When a wurtzite Al0.67Sc0.33N(0001) film sandwiched between two Pt(111) electrodes under short-circuit boundary conditions (8 cation planes thick, ordered alloy with zigzag chains of the rarer cation, fcc Pt strained to fit the film, abrupt single-domain model, with Ru in place of the metal of the electrode's first plane at its top interface, polarized away from the top interface) is calculated with RPBE on r²SCAN+rVV10 geometries (remark: not checked against measurements; an electrode reconstructed), the ΔΦBn at the top interface vs. the unmodified interface is -0.23 eV. When a shorted capacitor of polar (Pca21) Hf0.5Zr0.5O2 (001) between Ti-ended TiN(111) electrodes (8 cation planes thick, ordered alloy, rock-salt TiN strained to fit the film, abrupt single-domain model, polarization counted from cubic fluorite, with Ta in place of the metal of the electrode's first plane at its top interface, polarized toward the top interface) is calculated with PBEsol on r²SCAN+rVV10 geometries (remark: not checked against measurements; the reference film became distorted at an interface), the ΔΦBn at the top interface vs. the unmodified interface is 0.79 eV.